Calculated properties

TaZrO₄ (I4₁md, #109) / r²SCAN / enthalpy of formation -3.20 eV per atom